Calculated properties

Formula  Symmetry  System  experimental value  Functional  Remark  ΔEf [eV per atom]
SbAsO4  I41md  -  -  MS-B86bl  -  -1.03
CaZn4  I4/mmm  -  -  PET-MAD-S 1.6 (machine-learned potential)  doubtful: it relaxed to a cell whose proportions differ from the given one's by over 8%  -0.27
AlB2-type HfB2  P6/mmm  -  formation enthalpy = -1.16 eV/atom (298 K)  r²SCAN+SOC  -  -1.07
Mg4SbPN6  Cm  -  -  RPA@r²SCAN  -  -0.75
NiAu2Zn  I-4m2  -  -  DFT-r2SCAN  -  -0.09
SnPt3Te8  C2/m  -  -  r²SCAN+D3(BJ)-ATM  -  -0.36
Ba2GeTe2F2  P-4m2  -  -  DFT-PBEsol  -  -2.15
AgScSe2  I-42d  -  -  MS2  doubtful: it includes the strain energy of another functional's geometry  -0.98
Sc3H2FBr3I3  Cm  -  -  vdW-DF2  -  -1.69
epsilon-Cu3Sn  Pmmn  -  formation enthalpy = -32.8 kJ/mol, or -0.085 eV/atom (orthorhombic Cu3Ti type)  DFT-r2SCAN  -  0.03
CaLa2SiO6  R-3  -  -  DFT-PBEsol  -  -3.24
Ag2PbS3  Cmc21  -  -  AM05  doubtful: it includes the strain energy of another functional's geometry  -0.03
Ag5Pt  Pmmm  -  -  MACE-MPA-0 (machine-learned potential)  -  0.00
AlNbO4  I-4m2  I-4m2 symmetry prior to optimization  -  RPA@r²SCAN  -  -2.95
SrPtGe2Si  I4mm  -  -  DFT-HSE06  doubtful: it includes the strain energy of another functional's geometry  -0.66
CsK4ClI4  Immm  -  -  DFT-r2SCAN  -  -1.89
Ta2Nb4AsP5  Cm  -  -  SevenNet-0 (machine-learned potential)  -  -0.88
BiSeO  I4/mmm  -  -  DFT (LDA)  doubtful: it includes the strain energy of another functional's geometry  -0.91
PtAl4  R-3m  -  -  DFT-HSE06  -  -0.39
In4GaN2Sb3  R3m  -  -  PET-OMat-S (machine-learned potential)  -  0.23
ordered W0.5Mo0.5S2  R3m  -  -  vdW-DF-C09  -  -1.14
TaS2H  R3m  -  -  rev-vdW-DF2  -  -1.00
Cd5SSe4  I-4m2  -  -  DFT (LDA)  doubtful: it includes the strain energy of another functional's geometry  -0.54
ordered Cs0.6Li0.4Cl  Imm2  -  -  LAK  doubtful: it includes the strain energy of another functional's geometry  -2.26
CaGa2S2Se2  Cccm  -  -  optB88-vdW  -  -1.16
SrCu2  P6/mmm  -  -  DFT-HSE06  -  -0.06
TiAgNiAl  F-43m  -  -  optB88-vdW  -  -0.30
Rb4AuI2Cl  P2/m  -  -  AM05  doubtful: it includes the strain energy of another functional's geometry  -1.26
HfAuLi2  F-43m  -  -  DFT-r2SCAN  -  -0.19
ordered CdS0.8Te0.2  R3m  -  -  rMS-RPBEl  doubtful: it includes the strain energy of another functional's geometry  -0.51
B6Ge  R-3m  -  -  DFT-HSE06  -  0.06
WIr2Cu  I4/mmm  -  -  DFT-HSE06  -  -0.21